Calculated properties

- TiGeSi (No. 43): PBEsol+DMFT largest lasting moment of a d shell in the paramagnet 0.000 μB, largest instantaneous moment of a d shell 1.636 μB, mass enhancement of the quasiparticles 1.104